{"compound": "(001)-oriented tetragonal niobium hydride NbH surface", "space_group": "I4/mmm", "system": "9.8 Å thick film", "method": "DFT (LDA)", "N(E) within ~0.2 eV of EF [states/eV per atom]": 0.952}
{"compound": "TiTaSi4", "space_group": "Amm2", "system": "(010) surface, 5.3 Å film", "method": "r2SCAN+SOC", "N(E) within ~0.2 eV of EF [states/eV per atom]": 0.600}
{"compound": "rhombohedral Ga2CO", "space_group": "R3m", "method": "DFT-PBEsol", "N(E) within ~0.2 eV of EF [states/eV per atom]": 0.127, "G_Hill [GPa]": 57.19, "isotropic Young's modulus in the Voigt–Reuss–Hill (VRH) scheme [GPa]": 151.4, "C11 [GPa]": 251.9, "C12 [GPa]": 139.7, "C13 [GPa]": 70.66}
{"compound": "PtZnAl4", "system": "(100) film, about 9 Å thick", "method": "DFT-PBE", "N(E) within ~0.2 eV of EF [states/eV per atom]": 0.395}